Simulation summary

| Compound | Space group | Case | Theory | Remark | Result | experiment |
|---|---|---|---|---|---|---|
| R$\bar{3}$m Bi(01$\bar{1}$2)/P4$_{2}$/mnm ZnSb$_{2}$O$_{6}$(100) | - | - | r²SCAN+rVV10 with HSE06 band edges | this method failed a lab check: a barrier's change between two metals on one substrate | electron barrier -0.122 eV; hole barrier 2.93 eV | - |
| Fm-3m SrS(100) on I41/amd Mg2NF(001) | - | - | r²SCAN+rVV10 with HSE06 band edges | - | valence offset (film less substrate) -0.266 eV; conduction offset (film less substrate) -0.522 eV | - |
| Fm$\bar{3}$m RbI(100)/Fd$\bar{3}$m MgIn$_{2}$S$_{4}$(100) junction | - | - | r²SCAN+rVV10 | - | work of separation 0.289 J/m²; shortest distance across 3.07 Å; interface dipole -0.803 eV | - |
| R$\bar{3}$m RbHoS$_{2}$(10$\bar{1}$4) on an I4/mcm SrS$_{2}$(112) substrate | - | - | r²SCAN+rVV10 with HSE06 band edges | 4f levels left out | valence offset (film less substrate) -1.00 eV; conduction offset (film less substrate) -0.225 eV | - |
| P4$_{2}$/mnm Ti$_{2}$N(210)/P6$_{3}$mc AlN(0001)A junction, lattice match 2 | - | - | r²SCAN+rVV10 | this method failed a lab check: work of separation | work of separation 3.93 J/m² | - |
| VTaC | P3m1, #156 | partner: Cu(111) | r²SCAN | - | work of adhesion to Cu(111) by r2SCAN 3.82 J/m² | - |
| Pna2$_{1}$ LiB$_{3}$O$_{5}$(100)/Pm$\bar{3}$m LaAlO$_{3}$(110) junction | - | - | r²SCAN+rVV10 | - | work of separation 1.53 J/m²; shortest distance across 1.44 Å; interface dipole 0.146 eV | - |
| P4/nmm BiOCl(001) on a P2$_{1}$/m ZrS$_{3}$(001) substrate | - | - | r²SCAN+rVV10 with HSE06 band edges | - | valence offset (film less substrate) -1.56 eV; conduction offset (film less substrate) -0.168 eV | - |
| Fm$\bar{3}$m Ag(111)/Fm$\bar{3}$m CaO(100) | - | - | r²SCAN+rVV10 with HSE06 band edges | this method failed a lab check: a barrier's change between two metals on one substrate | electron barrier 3.06 eV; hole barrier 2.25 eV | - |
| YSi deposited on BeTe(110) | - | - | r²SCAN | - | interface energy -0.919 J/m² | - |
| Sc5Ti6B10C6 | P3m1 | - | r²SCAN+rVV10 | - | work of adhesion to Cu(001) by r2SCAN+rVV10 4.45 J/m² | - |
| Fm$\bar{3}$m BaSe(100) on a P2$_{1}$/c Ag$_{2}$SiS$_{3}$(001) substrate | - | - | r²SCAN+rVV10 with HSE06 band edges | - | valence offset (film less substrate) -0.433 eV; conduction offset (film less substrate) -0.273 eV | - |
| Fm$\bar{3}$m KCl(100) on an I4/mmm OsAl$_{2}$(001) substrate | - | - | r²SCAN+rVV10 with HSE06 band edges | - | valence offset (film less substrate) -4.91 eV; conduction offset (film less substrate) 0.652 eV | - |
| NaCl-type InAs | - | - | r²SCAN | - | density 6.86 g/cm³; energy above competing phases 241 meV/atom; cohesive energy 2.78 eV/atom; states at Fermi level 0.58 per eV per atom | InAs (F-43m): cohesive energy = 130 kcal/mol; InAs (cubic, F-43m): density = 5.667 g/cm³ (300 K) |
| Pm$\bar{3}$m BaMoO$_{3}$(110)/Pnma IrSi(010) junction | - | - | r²SCAN+rVV10 | - | work of separation 1.83 J/m²; shortest distance across 1.67 Å; contact potential -1.49 eV | - |
| R-3c GaF3(01-12) on 4H SiC(11-20) | - | - | r²SCAN+rVV10 with HSE06 band edges | - | valence offset (film less substrate) -3.57 eV; conduction offset (film less substrate) 1.05 eV | - |
| R$\bar{3}$m B(10$\bar{1}$1) on a P$\bar{3}$m1 SrMg$_{2}$As$_{2}$(0001) substrate | - | - | r²SCAN+rVV10 with HSE06 band edges | - | valence offset (film less substrate) 0.460 eV; conduction offset (film less substrate) 0.654 eV | - |
| Zr$_{9}$O$_{10}$ | Cm, #8 | - | r²SCAN | - | bulk modulus 211 GPa | - |
| P$\bar{3}$m1 NiTe$_{2}$(0001)/P6$_{3}$mc ZnO(0001)A junction | - | - | r²SCAN+rVV10 | this method failed a lab check: work of separation | work of separation 0.927 J/m² | - |
| P6$_{3}$/mmc Ti(0001)/R$\bar{3}$m GaGeTe(0001) junction | - | - | r²SCAN+rVV10 | - | shortest distance across 2.72 Å; interface dipole 0.230 eV | - |
| interface of β-Al0.5In0.25Ga1.25O3 with β-Ga1.25Al0.75O3, coherently strained to ($\bar{2}$01)-oriented β-Ga1.25Al0.75O3 | - | - | a dielectric-dependent hybrid+SOC | this method failed a lab check: barrier for holes | hole barrier from the first layer into the second 0.300 eV | - |
| interface of β-Ga$_{1.5}$Al$_{0.5}$O$_{3}$ with β-Al$_{1.5}$In$_{0.25}$Ga$_{0.25}$O$_{3}$, coherently strained to ($\bar{2}$01)-oriented β-Al$_{1.5}$Ga$_{0.5}$O$_{3}$ | - | - | a dielectric-dependent hybrid+SOC | this method failed a lab check: barrier for holes | hole barrier from the first layer into the second 0.0541 eV | - |
| P4$_{2}$/mnm RuO$_{2}$(100)/Fm$\bar{3}$m Cu(110) junction | - | - | r²SCAN+rVV10 | - | work of separation 1.89 J/m²; shortest distance across 1.92 Å; contact potential 1.24 eV | - |
| P6$_{3}$mc AlN(10$\bar{1}$0) on a P4$_{1}$2$_{1}$2 TeO$_{2}$(100) substrate, lattice match 2 | - | - | r²SCAN+rVV10 with HSE06 band edges | - | valence offset (film less substrate) 0.164 eV; conduction offset (film less substrate) 1.68 eV | - |